DFT results

Formula & Symmetry & System & Theory & Remark & Result \\
\hline
baddeleyite-type hafnium oxide & - & Cd incorporated on the Hf sublattice, spin state with total moment 0 μB for defect charge 0 and 1 μB for defect charge -1 & DFT (r2SCAN) & one charge is never the lowest (negative U); such values missed their lab check & Franck–Condon relaxation energy in charge state -1 after a vertical transition from charge state 0 4.02 eV \\
α-quartz SiO2 & P3221 & P on Si's site, net spin 0 μB at charge +1 and 1 μB at charge 0 & DFT (r2SCAN) & one charge is never the lowest (negative U); from an extrapolated curve; such values missed their lab check & Franck–Condon relaxation energy in charge state 0 after a vertical transition from charge state +1 3.87 eV; Huang–Rhys factor in charge state 0, starting from the geometry of charge state +1 87 \\
beta-gallium oxide & - & W incorporated on the Ga sublattice, Ga site with 6 O ligands, mean bond length 2.00 Å, net spin moment 1 μB when the charge is +2 and 2 μB when it is +1 & DD-r2SCAN & such values missed their lab check & Franck–Condon relaxation energy in charge state +2 after a vertical transition from charge state +1 1.08 eV; Huang–Rhys factor in charge state +2, starting from the geometry of charge state +1 20; effective phonon energy ħΩ in charge state +2, along the +2/+1 configuration coordinate 47 meV; Franck–Condon relaxation energy in charge state +1 after a vertical transition from charge state +2 1.09 eV; Huang–Rhys factor in charge state +1, starting from the geometry of charge state +2 21; effective phonon energy ħΩ in charge state +1, along the +2/+1 configuration coordinate 46 meV \\
diamond cubic silicon & - & Sb on a lattice site next to interstitial N, spin state with total moment 0 μB for defect charge +2 and 1 μB for defect charge +1 & hybrid DFT (HSE06) & such values missed their lab check & Franck–Condon relaxation energy in charge state +2 after a vertical transition from charge state +1 0.16 eV; Huang–Rhys factor in charge state +2, starting from the geometry of charge state +1 8.1; effective phonon energy ħΩ in charge state +2, along the +2/+1 configuration coordinate 20 meV; Franck–Condon relaxation energy in charge state +1 after a vertical transition from charge state +2 0.12 eV; Huang–Rhys factor in charge state +1, starting from the geometry of charge state +2 5.0; effective phonon energy ħΩ in charge state +1, along the +2/+1 configuration coordinate 23 meV \\
β-silicon nitride & P6$_{3}$/m & N interstitial, spin-polarized, total moment 0 μB at charge state -1 and 1 μB at charge state -2, not the lowest-energy structure but a metastable one at charge state -1 & hybrid DFT (HSE06) & one charge is never the lowest (negative U); from an extrapolated curve; such values missed their lab check & Franck–Condon relaxation energy in charge state -2 after a vertical transition from charge state -1 3.42 eV; Huang–Rhys factor in charge state -2, starting from the geometry of charge state -1 46 \\
4H-silicon carbide & - & Pd incorporated on the Si sublattice, Si(h) site, total magnetization 2 μ_B (q = 0) and 3 μ_B (q = -1) & DFT (r2SCAN) & such values missed their lab check & Franck–Condon relaxation energy in charge state 0 after a vertical transition from charge state -1 0.24 eV; Huang–Rhys factor in charge state 0, starting from the geometry of charge state -1 3.4; effective phonon energy ħΩ in charge state 0, along the 0/-1 configuration coordinate 59 meV; Franck–Condon relaxation energy in charge state -1 after a vertical transition from charge state 0 0.26 eV; Huang–Rhys factor in charge state -1, starting from the geometry of charge state 0 3.5; effective phonon energy ħΩ in charge state -1, along the 0/-1 configuration coordinate 63 meV \\
wurtzite ZnO & P63mc & N on O's site, net spin 2 μB at charge +3 and 1 μB at charge +2 & DFT (r2SCAN) & one charge is never the lowest (negative U); one charge would lose its carrier to a band; from an extrapolated curve; such values missed their lab check & Franck–Condon relaxation energy in charge state +3 after a vertical transition from charge state +2 0.83 eV; Huang–Rhys factor in charge state +3, starting from the geometry of charge state +2 29 \\
IGZO & P2/m & Ag incorporated on the Ga sublattice, ordered cations, spin moment of 1 μB in the +1 charge state and 0 μB in the 0 charge state & HISS & such values missed their lab check & Franck–Condon relaxation energy in charge state +1 after a vertical transition from charge state 0 1.02 eV; Huang–Rhys factor in charge state +1, starting from the geometry of charge state 0 48; effective phonon energy ħΩ in charge state +1, along the +1/0 configuration coordinate 17 meV; Franck–Condon relaxation energy in charge state 0 after a vertical transition from charge state +1 1.43 eV; Huang–Rhys factor in charge state 0, starting from the geometry of charge state +1 53; effective phonon energy ħΩ in charge state 0, along the +1/0 configuration coordinate 24 meV \\
corundum (alumina) & - & Ru incorporated on the Al sublattice, spin state with total moment 0 μB for defect charge -1 and 1 μB for defect charge -2 & DFT (r2SCAN) & one charge is never the lowest (negative U); from an extrapolated curve; such values missed their lab check & Franck–Condon relaxation energy in charge state -2 after a vertical transition from charge state -1 1.59 eV; Huang–Rhys factor in charge state -2, starting from the geometry of charge state -1 25 \\
wurtzite gallium nitride & P6$_{3}$mc & Rh incorporated on the Ga sublattice, spin state with total moment 0 μB for defect charge +2 and 1 μB for defect charge +1 & hybrid DFT (HSE06) & such values missed their lab check & Franck–Condon relaxation energy in charge state +2 after a vertical transition from charge state +1 0.59 eV; Huang–Rhys factor in charge state +2, starting from the geometry of charge state +1 13; effective phonon energy ħΩ in charge state +2, along the +2/+1 configuration coordinate 40 meV; Franck–Condon relaxation energy in charge state +1 after a vertical transition from charge state +2 0.64 eV; Huang–Rhys factor in charge state +1, starting from the geometry of charge state +2 13; effective phonon energy ħΩ in charge state +1, along the +2/+1 configuration coordinate 42 meV \\
baddeleyite (zirconia) & - & Os incorporated on the Zr sublattice, spin state with total moment 1 μB for defect charge +3 and 2 μB for defect charge +2 & HISS & such values missed their lab check & Franck–Condon relaxation energy in charge state +3 after a vertical transition from charge state +2 0.93 eV; Huang–Rhys factor in charge state +3, starting from the geometry of charge state +2 20; effective phonon energy ħΩ in charge state +3, along the +3/+2 configuration coordinate 39 meV; Franck–Condon relaxation energy in charge state +2 after a vertical transition from charge state +3 1.01 eV; Huang–Rhys factor in charge state +2, starting from the geometry of charge state +3 22; effective phonon energy ħΩ in charge state +2, along the +3/+2 configuration coordinate 39 meV \\
zinc-blende SiGe & F-43m & vacancy of Ge, an ordered alloy, net spin 2 μB at charge -2 and 1 μB at charge -3 & DD-r2SCAN & the same atoms are lower as another defect; the spin is unsure; it has rearranged away from the named sites; such values missed their lab check & Franck–Condon relaxation energy in charge state -3 after a vertical transition from charge state -2 0.85 eV \\